First-principles data

r²SCAN on HSE06 geometries run on monoclinic hafnium oxide, N_O-Liᵢ, charge -1, spin 1/2, on the O site with 4 Hf at a mean 2.20 Å, about C1 symmetry, nucleus: O with 4 Hf at 2.10 to 2.27 Å, 2.22 Å from the atom with the most spin (remark: this charge is never the stable one; the sign means little, as η is near 1) finished: quadrupolar coupling constant χ of oxygen-17 = -0.42 MHz
r²SCAN on HSE06 geometries run on HfZrO₄ (HZO) (Pc, no. 7), Ta_Hf-Vac_O, polar orthorhombic phase, Hf and Zr in alternate (001) planes, charge 0, spin 1/2, on the O site with 2 Hf and 2 Zr at a mean 2.19 Å, about C1 symmetry, nucleus: O with 2 Hf at 2.03 to 2.13 Å and 1 Zr at 2.16 Å, 3.5 Å from the atom with the most spin finished: quadrupolar coupling constant χ of oxygen-17 = 1.24 MHz, net spin within the atom's Voronoi cell = 0.017 electrons